Computed values

compound & space group & functional & bulk modulus [GPa] & expt. \\
\hline
SiC (silicon carbide) & P-3m1 & r²SCAN & 215 & SiC (cubic, F-43m): bulk modulus 210 GPa (293 K, polycrystal average from single-crystal data) \\
CaSO$_3$ (calcium sulfite) & P6$_3$ & r²SCAN & 64 & - \\
protactinium silicide (Pa$_3$Si) & Pm-3m & r²SCAN & 116 & - \\
LaBiNiGeO$_6$ & R3 & r2SCAN+U & 157 & - \\